Calculated properties

Crystal	System	Method	Remark	log10 of the upper-bound first-order rate constant (s⁻¹) in the high-pressure limit at 200 °C	log10 of the upper-bound first-order rate constant (s⁻¹) in the high-pressure limit at 300 °C	log10 of the upper-bound first-order rate constant (s⁻¹) in the high-pressure limit at 400 °C
gas-phase reaction SiH3(NEt2) → SiH2(NEt2) + H	-	a collision-limit estimate on r2SCAN-D4//PBE0-D3(BJ)	not checked against measurements	-21.9	-15.1	-10.3
gas-phase reaction WOF4(SMe2) → WOF4 + Me2S	-	a collision-limit estimate on PBE0-D3(BJ)	not checked against measurements	9.5	11.0	12.0
gas-phase reaction RuCp(dmpd) → RuCp + dmpd	dmpd: 2,4-dimethylpentadienyl	a collision-limit estimate on r2SCAN-D4//PBE0-D3(BJ)	not checked against measurements	-33.8	-24.3	-17.6
gas-phase reaction HfI4 → HfI3 + I	-	a collision-limit estimate on PBE0-D3(BJ)	not checked against measurements	-21.4	-14.6	-9.8
gas-phase reaction P(SiMe3)Cl2 → PCl2 + SiMe3	-	a collision-limit estimate on ωB97M(2)//PBE0-D3(BJ)	not checked against measurements	-12.6	-7.0	-3.2
gas-phase reaction Ir(MeCp)(CO)2 → Ir(CO)2 + MeCp	-	a collision-limit estimate on CCSD(T)//PBE0-D3(BJ)	not checked against measurements; spin-orbit coupling is treated only roughly	-24.4	-16.8	-11.5
gas-phase reaction ZnFCl → ZnF + Cl	-	a collision-limit estimate on r2SCAN-D4//PBE0-D3(BJ)	not checked against measurements	-30.3	-22.1	-16.4
the gas-phase reaction ReO3(OtBu) → ReO3 + OtBu	-	a collision-limit estimate on CCSD(T)//PBE0-D3(BJ)	not checked against measurements	-27.3	-19.1	-13.4
gas-phase reaction Sb(OiPr)3 → Sb(OiPr)2 + OiPr	-	a collision-limit estimate on ωB97M(2)//PBE0-D3(BJ)	not checked against measurements	-16.7	-10.2	-5.7
gas-phase reaction SiPhF3 → SiF3 + Ph	-	a collision-limit estimate on CCSD(T)//PBE0-D3(BJ)	not checked against measurements	-31.7	-22.8	-16.6
the gas-phase reaction Hf(tBu)4 → Hf(tBu)3 + tBu	-	a collision-limit estimate on PBE0-D3(BJ)	not checked against measurements; the functionals disagree widely	-8.3	-3.1	0.5
gas-phase reaction HfCl3(OEt) → HfCl2(OEt) + Cl	-	a collision-limit estimate on r2SCAN-D4//PBE0-D3(BJ)	not checked against measurements	-38.8	-28.9	-22.0
gas-phase reaction [BHMe2]2 → 2 BHMe2	-	a collision-limit estimate on ωB97M-V//PBE0-D3(BJ)	not checked against measurements	9.7	11.5	12.7
gas-phase reaction ZrCl4(NH2Me) → ZrCl4 + MeNH2	-	a collision-limit estimate on r2SCAN-D4//PBE0-D3(BJ)	not checked against measurements	6.6	8.5	9.8
gas-phase reaction TiI(NMe2)3 → Ti(NMe2)3 + I	-	a collision-limit estimate on r2SCAN-D4//PBE0-D3(BJ)	not checked against measurements	-21.7	-15.0	-10.2
the gas-phase reaction TiCpCl3 → TiCl3 + Cp	-	a collision-limit estimate on ωB97M-V//PBE0-D3(BJ)	not checked against measurements; unsure, as CCSD(T) disagrees	-10.8	-5.3	-1.5